Calculated properties

Sr3Ge2N2 in P21/m; HSE06 + spin-orbit coupling; undoped Seebeck coefficient at 600 K: -6 μV/K; undoped Seebeck coefficient at 900 K: -9 μV/K
Cd4ZnTe5 in R3m; HSE06 + spin-orbit coupling; undoped Seebeck coefficient at 600 K: -731 μV/K
orthorhombic Sr4AsNTe in Cmcm, no. 63; r2SCAN + spin-orbit coupling (remark: The undoped crystal's own electrons and holes change the coefficient by 10 μV/K or more up to 10¹⁹ per cm³ at 900 K, and the second set's often at heavier doping and lower temperature too. Those values hang on the gap, and on giving electrons and holes the same relaxation time. r2SCAN usually makes a gap too narrow. HSE06 gives these bands a gap of 1.13 eV); Seebeck tensor component S_aa at room temperature without doping: -270 μV/K; undoped b-axis Seebeck coefficient at room temperature: -410 μV/K
orthorhombic PtSiSb in Pbca, no. 61; HSE06 + spin-orbit coupling; Seebeck tensor component S_aa at room temperature without doping: 68 μV/K
rhombohedral Bi2GeSe4 in R-3m, no. 166; r2SCAN + spin-orbit coupling (remark: The undoped crystal's own electrons and holes change the coefficient by 10 μV/K or more up to 10¹⁹ per cm³ at 600 K and up to 10²⁰ at 900 K, and the second set's often at heavier doping and lower temperature too. Those values hang on the gap, and on giving electrons and holes the same relaxation time. r2SCAN usually makes a gap too narrow. HSE06 gives these bands a gap of 0.33 eV); Seebeck tensor component S_aa at 900 K without doping: -10 μV/K
monoclinic SrSnS2 in Cm, no. 8; r2SCAN + spin-orbit coupling (remark: The undoped crystal's own electrons and holes change the coefficient by 10 μV/K or more up to 10¹⁸ per cm³ at 900 K, and the second set's often at heavier doping and lower temperature too. Those values hang on the gap, and on giving electrons and holes the same relaxation time. r2SCAN usually makes a gap too narrow. HSE06 gives these bands a gap of 0.82 eV); Seebeck coefficient S of the undoped material at 600 K along the axis of second-highest conductivity: 0 μV/K
cubic NiSi64 in P-43m, no. 215; r2SCAN + spin-orbit coupling (remark: The undoped crystal's own electrons and holes change the coefficient by 10 μV/K or more up to 10¹⁸ per cm³ at 600 K and up to 10¹⁹ at 900 K, and the second set's often at heavier doping and lower temperature too. Those values, of which some even have their sign reversed, hang on the gap, and on giving electrons and holes the same relaxation time); undoped Seebeck coefficient at room temperature: 4 μV/K; undoped Seebeck coefficient at 600 K: -13 μV/K; undoped Seebeck coefficient at 900 K: -58 μV/K
orthorhombic SrCuScSe2S in Cmcm, no. 63; HSE06 + spin-orbit coupling; intrinsic Seebeck coefficient along the c axis at 900 K: 27 μV/K
TlSbP2S6 in P21; r2SCAN + spin-orbit coupling; undoped Seebeck coefficient at 900 K: 12 μV/K
orthorhombic CuPtRhS4 in Imma, no. 74; HSE06 + spin-orbit coupling; undoped Seebeck coefficient at 900 K: -552 μV/K
orthorhombic Sb2Se3 in Pnma; HSE06 + spin-orbit coupling; Seebeck tensor component S_aa at 600 K without doping: -40 μV/K; Seebeck tensor component S_aa at 900 K without doping: -147 μV/K; undoped b-axis Seebeck coefficient at 600 K: -830 μV/K; intrinsic Seebeck coefficient along the c axis at 600 K: 104 μV/K
K5AuP2 in P63/mmc; HSE06 + spin-orbit coupling; intrinsic Seebeck coefficient along the c axis at 900 K: -671 μV/K
Zr2NiRuSb2 in I-42d; r2SCAN + spin-orbit coupling (remark: The undoped crystal's own electrons and holes change the coefficient by 10 μV/K or more up to 10¹⁸ per cm³ at 600 K and up to 10¹⁹ at 900 K, and the second set's often at heavier doping and lower temperature too. Those values, of which some even have their sign reversed, hang on the gap, and on giving electrons and holes the same relaxation time. HSE06 gives these bands a gap of 0.83 eV); undoped Seebeck coefficient at room temperature: 3 μV/K
ZrGeTe3Se in Cmc21; r2SCAN + spin-orbit coupling (remark: The undoped crystal's own electrons and holes change the coefficient by 10 μV/K or more up to 10¹⁸ per cm³ at 600 K and up to 10¹⁹ at 900 K, and the second set's often at heavier doping and lower temperature too. Those values hang on the gap, and on giving electrons and holes the same relaxation time. r2SCAN usually makes a gap too narrow. HSE06 gives these bands a gap of 0.84 eV); undoped Seebeck coefficient at 900 K: -5 μV/K
orthorhombic Sc2TeSe2 in Immm, no. 71; HSE06 + spin-orbit coupling; undoped b-axis Seebeck coefficient at 600 K: -134 μV/K
monoclinic Y3ScS6 in P2_1/m, no. 11; r2SCAN + spin-orbit coupling; thermopower S at 600 K (undoped, direction of third-highest electrical conductivity): 35 μV/K
orpiment (As2S3) in P21/c; r2SCAN + spin-orbit coupling; undoped Seebeck coefficient at 900 K: 88 μV/K
orthorhombic YWC2 in Pnma, no. 62; r2SCAN + spin-orbit coupling (remark: The undoped crystal's own electrons and holes change the coefficient by 10 μV/K or more up to 10²¹ per cm³ at 300 K, up to 10²¹ at 600 K and up to 10²¹ at 900 K, and the second set's often at heavier doping and lower temperature too. Those values, of which some even have their sign reversed, hang on the overlap, and on giving electrons and holes the same relaxation time. r2SCAN can close a real gap. HSE06 gives these bands no gap); Seebeck tensor component S_aa at room temperature without doping: 3 μV/K; Seebeck tensor component S_aa at 600 K without doping: 9 μV/K; Seebeck tensor component S_aa at 900 K without doping: 14 μV/K; undoped b-axis Seebeck coefficient at 600 K: 9 μV/K
tetragonal Ba2Ca2As2O in I4/mmm, no. 139; r2SCAN + spin-orbit coupling (remark: The undoped crystal's own electrons and holes change the coefficient by 10 μV/K or more up to 10¹⁸ per cm³ at 900 K, and the second set's often at heavier doping and lower temperature too. Those values hang on the gap, and on giving electrons and holes the same relaxation time. r2SCAN usually makes a gap too narrow. HSE06 gives these bands a gap of 0.97 eV); Seebeck tensor component S_aa at room temperature without doping: -119 μV/K; intrinsic Seebeck coefficient along the c axis at room temperature: -242 μV/K
orthorhombic CuInSeS in I2_12_12_1, no. 24; HSE06 + spin-orbit coupling; Seebeck tensor component S_aa at 600 K without doping: -587 μV/K; Seebeck tensor component S_aa at 900 K without doping: -374 μV/K; undoped b-axis Seebeck coefficient at 600 K: -591 μV/K; undoped b-axis Seebeck coefficient at 900 K: -376 μV/K; intrinsic Seebeck coefficient along the c axis at 600 K: -566 μV/K; intrinsic Seebeck coefficient along the c axis at 900 K: -360 μV/K
covellite CuS in P6_3/mmc, no. 194; r2SCAN + spin-orbit coupling (remark: The undoped crystal's own electrons and holes change the coefficient by 10 μV/K or more up to 10²¹ per cm³ at 300 K, up to 10²¹ at 600 K and up to 10²¹ at 900 K, and the second set's often at heavier doping and lower temperature too. Those values hang on the overlap, and on giving electrons and holes the same relaxation time. r2SCAN can close a real gap. HSE06 gives these bands no gap); intrinsic Seebeck coefficient along the c axis at room temperature: 7 μV/K
trigonal WMoSe4 in P-3m1, no. 164; r2SCAN + spin-orbit coupling (remark: The undoped crystal's own electrons and holes change the coefficient by 10 μV/K or more up to 10¹⁸ per cm³ at 900 K, and the second set's often at heavier doping and lower temperature too. Those values hang on the gap, and on giving electrons and holes the same relaxation time. r2SCAN usually makes a gap too narrow. HSE06 gives these bands a gap of 1.31 eV); undoped Seebeck coefficient at 900 K: -3 μV/K
TeSe2 in P21; HSE06 + spin-orbit coupling; Seebeck coefficient S of the undoped material at 900 K along the axis of second-highest conductivity: -9 μV/K
trigonal WMoS4 in P-3m1, no. 164; HSE06 + spin-orbit coupling; undoped Seebeck coefficient at 600 K: -199 μV/K
BaBi2Se4 in Cmcm; HSE06 + spin-orbit coupling; intrinsic Seebeck coefficient along the c axis at room temperature: -172 μV/K
orthorhombic Ag2HgGeSe2S2 in Fmm2, no. 42; HSE06 + spin-orbit coupling; Seebeck tensor component S_aa at 600 K without doping: -226 μV/K; Seebeck tensor component S_aa at 900 K without doping: -143 μV/K; undoped b-axis Seebeck coefficient at 600 K: -666 μV/K; undoped b-axis Seebeck coefficient at 900 K: -440 μV/K; intrinsic Seebeck coefficient along the c axis at 600 K: -581 μV/K; intrinsic Seebeck coefficient along the c axis at 900 K: -388 μV/K
CaPtGe2 in Immm; r2SCAN + spin-orbit coupling (remark: The undoped crystal's own electrons and holes change the coefficient by 10 μV/K or more up to 10²¹ per cm³ at 300 K, up to 10²¹ at 600 K and up to 10²¹ at 900 K, and the second set's often at heavier doping and lower temperature too. Those values, of which some even have their sign reversed, hang on the overlap, and on giving electrons and holes the same relaxation time. HSE06 gives these bands no gap); Seebeck tensor component S_aa at 600 K without doping: -4 μV/K
rhombohedral ScInSe2 in R-3m, no. 166; HSE06 + spin-orbit coupling; undoped Seebeck coefficient at room temperature: 464 μV/K; undoped Seebeck coefficient at 600 K: 224 μV/K
tetragonal Ru2Si3 in P-4c2, no. 116; HSE06 + spin-orbit coupling; Seebeck tensor component S_aa at 900 K without doping: 20 μV/K
monoclinic Cu2ZrTeSeS in C2/m, no. 12; HSE06 + spin-orbit coupling; Seebeck coefficient α (undoped, direction of maximum σ, T = 300 K): 608 μV/K; Seebeck coefficient S of the undoped material at room temperature along the axis of second-highest conductivity: 923 μV/K
LaAuSb in P63/mmc; r2SCAN + spin-orbit coupling (remark: The undoped crystal's own electrons and holes change the coefficient by 10 μV/K or more up to 10²⁰ per cm³ at 300 K, up to 10²⁰ at 600 K and up to 10²⁰ at 900 K, and the second set's often at heavier doping and lower temperature too. Those values, of which some even have their sign reversed, hang on the overlap, and on giving electrons and holes the same relaxation time. r2SCAN can close a real gap); Seebeck tensor component S_aa at room temperature without doping: 37 μV/K; Seebeck tensor component S_aa at 600 K without doping: 17 μV/K; Seebeck tensor component S_aa at 900 K without doping: 1 μV/K; intrinsic Seebeck coefficient along the c axis at 600 K: -2 μV/K
Cu2MgSn3S8 in R-3m; HSE06 + spin-orbit coupling; undoped Seebeck coefficient at 900 K: -390 μV/K